Rb4Hg2O [C2/m], (010) surface, 10.6 Å film / r²SCAN+D3(BJ)-ATM / near-Fermi-level density of states (DOS, window half-width ≈ 0.2 eV) 0.523 states/eV per atom
LaIrIn2 [Cmcm], (001) surface, 4.1 Å film / rev-vdW-DF2 / near-Fermi-level density of states (DOS, window half-width ≈ 0.2 eV) 1.278 states/eV per atom
AuNiSbSn, slab model of the (112̄0) surface, about 10 Å thick (on the ordered crystal's own axes), with Ge for the outermost Sn / rev-vdW-DF2 / near-Fermi-level density of states (DOS, window half-width ≈ 0.2 eV) 0.536 states/eV per atom
VRuCoGa [P4mm] / HSEsol / near-Fermi-level density of states (DOS, window half-width ≈ 0.2 eV) 0.333 states/eV per atom / spin polarisation of the electronic states near the Fermi level 80.64 % / largest local spin magnetic moment μ_spin 1.464 μ_B
tetragonal C₂CrNb₂W [No. 99], (110) face, 4.4 Å film / HSE06 (remark: doubtful) / near-Fermi-level density of states (DOS, window half-width ≈ 0.2 eV) 0.456 states/eV per atom
cubic CuHfIrSc [No. 216], (110) face, 9.1 Å film / r2SCAN / near-Fermi-level density of states (DOS, window half-width ≈ 0.2 eV) 0.657 states/eV per atom
MgYAu4Zn2, (11-20) film, about 9 Å thick / PBEsol / near-Fermi-level density of states (DOS, window half-width ≈ 0.2 eV) 0.459 states/eV per atom
LaScSe₂, slab model of the (112̄0) surface, about 12 Å thick (on the ordered crystal's own axes), with Y for the outermost La / PBEsol / near-Fermi-level density of states (DOS, window half-width ≈ 0.2 eV) 0.530 states/eV per atom
orthorhombic CHf₂Zn [No. 63], (001) face, 4.5 Å film / PBEsol / near-Fermi-level density of states (DOS, window half-width ≈ 0.2 eV) 0.686 states/eV per atom
AuSnBi [F-43m], (110) surface, 4.8 Å film / HSE06 / near-Fermi-level density of states (DOS, window half-width ≈ 0.2 eV) 0.347 states/eV per atom
orthorhombic CaLa₂Ni₂ [No. 65], (100) face, 6.2 Å film / N12 / near-Fermi-level density of states (DOS, window half-width ≈ 0.2 eV) 1.162 states/eV per atom
tetragonal CoGe₃La [No. 107], (100) face, 8.6 Å film / PBEsol / near-Fermi-level density of states (DOS, window half-width ≈ 0.2 eV) 0.580 states/eV per atom
Al₃PdSi₂Y₃, slab model of the (101̄0) surface, about 12 Å thick (on the ordered crystal's own axes), with Gd for the outermost Y / HSE06 / near-Fermi-level density of states (DOS, window half-width ≈ 0.2 eV) 0.208 states/eV per atom / spin polarisation of the electronic states near the Fermi level -7.00 % / largest local spin magnetic moment μ_spin 7.137 μ_B
tetragonal IrPtRh₂ [No. 123] / HSE06 / near-Fermi-level density of states (DOS, window half-width ≈ 0.2 eV) 0.804 states/eV per atom / mean Fermi velocity ⟨vF⟩ 6.017 10⁵ m/s
tetragonal PdPt₄Ti₅ [No. 123], (110) face, 5.9 Å film / PBEsol / near-Fermi-level density of states (DOS, window half-width ≈ 0.2 eV) 1.514 states/eV per atom
orthorhombic PtSiY₂ [No. 38], (010) face, 9.9 Å film / rev-vdW-DF2 / near-Fermi-level density of states (DOS, window half-width ≈ 0.2 eV) 0.854 states/eV per atom
hexagonal CuLaMg [No. 189], (101̄0) face, 6.6 Å film / HSE06 / near-Fermi-level density of states (DOS, window half-width ≈ 0.2 eV) 0.566 states/eV per atom
Ti4RuAg [P4/mmm], (110) surface, 6.4 Å film / PBEsol / near-Fermi-level density of states (DOS, window half-width ≈ 0.2 eV) 1.446 states/eV per atom
cubic CrMnNb₂ [No. 225], (110) face, 4.3 Å film / PBEsol / near-Fermi-level density of states (DOS, window half-width ≈ 0.2 eV) 1.191 states/eV per atom / spin polarisation of the electronic states near the Fermi level -17.81 % / largest local spin magnetic moment μ_spin 1.693 μ_B
PtAuSn4 [P4/mmm], (101) surface, 3.8 Å film / AM05 (remark: doubtful) / near-Fermi-level density of states (DOS, window half-width ≈ 0.2 eV) 0.605 states/eV per atom
MnCo4 [I4/m], (110) surface, 3.9 Å film / HSE12 / near-Fermi-level density of states (DOS, window half-width ≈ 0.2 eV) 0.177 states/eV per atom / spin polarisation of the electronic states near the Fermi level 18.76 % / largest local spin magnetic moment μ_spin 3.967 μ_B
tetragonal AsTe₃Y₄ [No. 139] / rev-vdW-DF2 / near-Fermi-level density of states (DOS, window half-width ≈ 0.2 eV) 0.432 states/eV per atom
Ta4Pd [Fmmm], (010) surface, 9.0 Å film / PBEsol / near-Fermi-level density of states (DOS, window half-width ≈ 0.2 eV) 0.977 states/eV per atom
orthorhombic Al₂C₃Th₂ [No. 58], (010) face, 17.3 Å film / optPBE-vdW / near-Fermi-level density of states (DOS, window half-width ≈ 0.2 eV) 0.244 states/eV per atom